Simulation summary

At the r²SCAN+D3(BJ) level, α-PbO (space group P4/nmm) (-1.5% biaxial strain in the (001) plane) shows an energy relative to the unstrained cell of 3.610 meV/atom and a mean in-plane stress, positive in tension of -1.990 GPa.
At the PET-MAD-S 1.6 (machine-learned potential) level, Pt$_3$IrGe$_2$Si$_2$ (space group Pm, #6) ((010) biaxial strain, ε = +3%) shows an energy relative to the unstrained cell of 17.46 meV/atom and a mean in-plane stress, positive in tension of 5.739 GPa.
At the PBE+D3(BJ) level, WMo3Se8 (space group P-6m2) (-0.5% uniaxial strain along [1-100]) shows an energy relative to the unstrained cell of 0.279 meV/atom and a uniaxial stress, positive in tension of -0.908 GPa.
According to MACE-MPA-0 (machine-learned potential), MgZnO2 (space group P3m1) (-1.5% uniaxial strain along [11-20]) has an energy relative to the unstrained cell of 1.097 meV/atom and a uniaxial stress, positive in tension of -1.931 GPa.
At the PBE level, Hf$_3$ZrO$_8$ (space group Amm2, #38) (+0.5% uniaxial deformation along [001]) shows an energy relative to the unstrained cell of 0.155 meV/atom and a uniaxial stress, positive in tension of 1.257 GPa.
At the MACE-MPA-0 (machine-learned potential) level, a two-dimensional structure of B$_2$PN (-1.5% in-plane biaxial strain) (remark: doubtful: it relaxed to a cell whose proportions differ from the given one's by over 8%) shows an energy relative to the unstrained cell of 8.697 meV/atom and a mean in-plane stress, positive in tension of -2.755 N/m.
According to MEAM (force field), cubic diamond (C) ((001) biaxial strain, ε = -3%) has an energy relative to the unstrained cell of 20.12 meV/atom and a mean in-plane stress, positive in tension of -19.39 GPa.
According to SevenNet-0 (machine-learned potential), Na$_2$Cu$_4$S$_3$ (space group C2/m, #12) ((010) biaxial strain, ε = +2.4%) has an energy relative to the unstrained cell of 4.087 meV/atom and a mean in-plane stress, positive in tension of 1.624 GPa.
At the GFN1-xTB (tight binding) level, Ga4PAs2Sb (space group Pm) (-0.5% biaxial strain in the (100) plane) shows an energy relative to the unstrained cell of 0.466 meV/atom and a mean in-plane stress, positive in tension of -0.614 GPa.
At the PET-OMat-S (machine-learned potential) level, CoPt$_3$Ni$_2$Cu$_6$ (space group Pmm2, #25) (under biaxial strain of +2.4% in the (100) plane, other dimensions fixed) shows an energy relative to the unstrained cell of 16.23 meV/atom and a mean in-plane stress, positive in tension of 8.070 GPa.
At the MACE-MPA-0 (machine-learned potential) level, SnSi$_3$C$_4$ (space group P$\bar{4}$3m, #215) (+0.8% uniaxial deformation along [111]) shows an energy relative to the unstrained cell of 0.835 meV/atom and a uniaxial stress, positive in tension of 2.862 GPa.
According to PET-MAD-S 1.6 (machine-learned potential), Ag$_3$Bi$_2$SbSe$_6$ (space group P$\bar{3}$m1, #164) (strained +1.2% in shear between [1$\bar{1}$00] and [0001]) has an energy relative to the unstrained cell of 0.191 meV/atom and a shear stress of 0.211 GPa.
According to rev-vdW-DF2, Mo2SSeTe2 (space group P3m1) (+2% (0001) biaxial strain, out-of-plane dimension fixed) has an energy relative to the unstrained cell of 10.47 meV/atom and a mean in-plane stress, positive in tension of 3.659 GPa.
At the PBE level, Ga$_3$AlO$_6$ (space group Cm, #8) (-1.2% uniaxial deformation along [010]) shows an energy relative to the unstrained cell of 1.381 meV/atom and a uniaxial stress, positive in tension of -3.293 GPa.
According to r2SCAN, LaLuY$_2$O$_6$ (space group Pm, #6) (-1% uniaxial deformation along [010]) has an energy relative to the unstrained cell of 0.332 meV/atom and a uniaxial stress, positive in tension of -0.796 GPa.
According to MACE-MPA-0 (machine-learned potential), LaBiAl$_2$O$_6$ (space group R32, #155) (under biaxial strain of +2% in the (0001) plane, other dimensions fixed) has an energy relative to the unstrained cell of 12.18 meV/atom and a mean in-plane stress, positive in tension of 8.346 GPa.